Computed values

| Crystal | Case | Functional | Remark | Result |
|---|---|---|---|---|
| Ru(Me-amd)2(CO)2 adsorbed on Ru(0001) precovered with 5.7 NH per nm² | 1.59 nm² cell, Me-amd: N,N'-dimethylacetamidinate | r2SCAN+rVV10//rev-vdW-DF2 | the same calculation in rev-vdW-DF2 missed its lab check on clean surfaces | adsorption energy E_ads (negative = bound) -4.11 eV; ΔE_ads relative to the clean surface (positive = weaker adsorption) 1.41 eV |
| 1,3-cyclohexadiene on CH2CHCHCH2-precovered Mo(110), 1.8 CH2CHCHCH2 per nm² | 1.12 nm² cell, chd: 1,3-cyclohexadiene | RPBE//rev-vdW-DF2 | the same calculation in rev-vdW-DF2 missed its lab check on clean surfaces; the layer has a lower arrangement that the search missed | adsorption energy E_ads (negative = bound) -0.60 eV; ΔE_ads relative to the clean surface (positive = weaker adsorption) 0.40 eV |
| O3 adsorbed on a (211) iridium surface already carrying 1.6 acetylacetonate groups per square nanometer | 1.82 nm² cell, acac: acetylacetonate | RPBE//rev-vdW-DF2 | the same calculation in rev-vdW-DF2 missed its lab check on clean surfaces; includes a transfer of charge that depends on the cell, and is probably overstated; an adsorbed state may be short-lived; only a state on top of the layer, and a chemisorbed one may have been missed; it may split as it lands; the layer has a lower arrangement that the search missed; the search may have missed a lower arrangement of the layer | adsorption energy E_ads (negative = bound) -0.67 eV |
| CH3 adsorbed on a (111) rhodium surface already carrying 1.9 ethylcyclopentadienyl ligands per square nanometer | 1.57 nm² cell | RPBE//rev-vdW-DF2 | the same calculation in rev-vdW-DF2 missed its lab check on clean surfaces | adsorption energy E_ads (negative = bound) -1.28 eV |
| Cl2 adsorbed on hydroxylated monoclinic HfO2(-111), with 2.3 terminal OH, 2.3 bridging OH and 2.3 H2O per nm² | coverage 0.76 per nm², intact | ωB97M-V//r2SCAN+rVV10 | not checked against measurements | adsorption energy (negative if bound) -0.46 eV |
| SiHCl3* on iPr-DAD-precovered Si-terminated CoSi2(111) (0.7 iPr-DAD per nm²) | 1.49 nm² cell, iPr-dad: 1,4-diisopropyl-1,4-diazabutadiene | r2SCAN+rVV10//rev-vdW-DF2 | the same calculation in rev-vdW-DF2 missed its lab check on clean surfaces | adsorption energy E_ads (negative = bound) -0.50 eV |